* Ca3 In1 Rh5 (P-3m1, No. 164), spin-orbit: if heavy: isotropic Eliashberg theory in r2SCAN Tc (iso. Eliashberg, r2SCAN, incl. any SOC correction) 0.0 K
* zinc diarsenide (ZnAs2) (Pna21, No. 33): r2SCANh, of the electrons alone, at long wavelengths Δn 0.148, refractive index 3.126
* Po2Te3 (R-3m): GGA-PBEsol cell volume per atom 33.0 Å³ per atom
* Ge1 O9 P2 Si1(010) surface (P1, No. 1): r²SCAN surface energy γ 0.69 J/m2
* In2 O6 Sn1 Zn1 (R3, No. 146): r²SCAN net spin moment 0.00 Bohr magnetons per atom
* Nb4 Ni28 Ta5 (C2/m, No. 12): r²SCAN ΔEf -0.30 eV atom⁻¹
* Cu1 O1 Pd2 Ti3 (Fd-3m, No. 227): r²SCAN net spin moment 0.00 Bohr magnetons per atom
* C6 Ge1 Th1 (P63mc, No. 186): GGA-PBEsol net spin moment 0.00 Bohr magnetons per atom
* Ge2 In1 Te4 (R-3m, No. 166): r²SCAN root mean square Fermi velocity 6.49 10⁵ m/s, a-axis plasma frequency 3.70 eV, plasma frequency along the b axis 3.70 eV, plasma frequency along the c axis 3.19 eV
* Cs4Te3S3 (P1), (1-10) surface: r2SCAN+rVV10 surface energy γ 0.26 J/m2
* Al4 Ba1 Se7(100) surface (Pc, No. 7): r²SCAN (remark: may be polar) surface energy γ 0.48 J/m2
* Cr2 Cs2 Te3 (P-1, No. 2): r²SCAN cell volume per atom 41.0 Å³ per atom
* Ca9 Fe1 O10 (C2/m, No. 12): r2SCAN+U ΔEf -3.09 eV atom⁻¹
* Ag2BeGeTe4 (I-42m): r²SCAN net spin moment 0.00 Bohr magnetons per atom
* Cd2 Zr1 (I4/mmm, No. 139): GGA-PBEsol net spin moment 0.00 Bohr magnetons per atom
* Sc3 Se4 (R-3m, No. 166): r²SCAN D_calc 4.52 g/cm3, formation energy ΔEcp relative to the most competing phases 99 meV/atom, crystal binding energy relative to isolated atoms 5.04 eV atom⁻¹, total DOS at the Fermi energy 0.31 per eV per atom
* Al1 Bi1 Cd1 Mg1 Te2 (Imm2, No. 44): r2SCAN+rVV10 compression modulus 41 GPa
* H4 Ni1 Sm1 (Cmcm, No. 63): phonons alone in r2SCAN, at 300 K electron λ_mfp (300 K, r2SCAN) 5.9 nm
* Ba2 O6 Sb1 Sn1 (Fm-3m, No. 225): r²SCAN ΔEf -2.31 eV atom⁻¹
* Zr7Fe22 (Fm-3m): r²SCAN ΔEf -0.12 eV atom⁻¹
* ordered Mg0.5Zn0.5O(210) surface (Pna21, No. 33): r²SCAN surface energy γ 1.34 J/m2
* α-vanadium pentoxide: r2SCAN+U G 35 GPa, Young's modulus of elasticity 88 GPa
* ordered Cs2TeSe1.5S0.5(112) surface (P1, No. 1): r2SCAN+rVV10 surface energy γ 0.31 J/m2
* S3 Sb1 Sc4 (P63/mmc, No. 194): r²SCAN cell volume per atom 19.4 Å³ per atom
* Ca3 Pb1 Se4 (I4/mmm, No. 139): HSE06 computed electronic band gap 1.69 eV
* Be1 O3 Si1 (Ibam, No. 72): HSE06 ΔEf -2.88 eV atom⁻¹
* Al2 Hf1 Si1(101) surface (I4/mmm, No. 139): r²SCAN work function φ 4.28 eV
* ordered ZnSb1.5As0.5 (P41, No. 76): r²SCAN ΔEf -0.11 eV atom⁻¹
* Al6 Mg5 O14 (Pmma, No. 51): r²SCAN net spin moment 0.00 Bohr magnetons per atom
* I2 Y1(001) surface (I4/mmm, No. 139): r2SCAN+rVV10 surface energy γ 0.15 J/m2
* ordered GaGe0.75Si0.25O2N (P2, No. 3), temperature: 300, bands: hse06, carriers: electrons, doping: 19: r2SCAN's bands fitted to HSE06's (with spin-orbit coupling) HSE06 band gap of the underlying bands, including spin–orbit coupling 4.02 eV
* SrCuSi (P63/mmc): r²SCAN intrinsic resistivity at 300 K 22.3 micro-ohm cm